DFT results

According to HSE03, tetragonal Co4CuMnSn2 in No. 123 (1 + 1 superlattice) (remark: doubtful: it relaxed to a cell whose proportions differ from the given one's by over 8%) has a calculated E_gap of 0.0 eV.
At the r²SCAN level, orthorhombic PdPtV in No. 59 (2 + 2 superlattice) shows a θ_D^el of 371.0 K.
At the mBEEF level, Li2LaYCu4P4 in P-3m1 (2 + 2 superlattice) shows a density of states N(E) averaged over approximately E_F ± 0.4 eV of 0.068 states/eV per atom.
According to PET-OMAD-S (machine-learned potential), delta-AuSn in P63/mmc has a G_VRH of 25.73 GPa, a VRH Young's modulus of 70.10 GPa, a C11 of 110.7 GPa, a C12 of 69.95 GPa, a C13 of 63.19 GPa and a C33 of 152.7 GPa. In experiments on AuSn (P63/mmc), the Young's modulus is 71 GPa (δ, polycrystal, resonance).